Simulation summary

[r2SCAN meta-GGA] amorphous InGaZnO4 of low density (5.24 g/cm³), O atom (neighbours Zn at 1.88 Å (which has 3 O), Zn at 2.00 Å (4 O), Zn at 2.03 Å (4 O), Zn at 2.06 Å (5 O)), defect-free, quenched sample 5 (remark: not checked against measurements; a learned potential made the glass): initial-state O 1s binding-energy shift (relative to its element's mean in the defect-free film) = 0.30 eV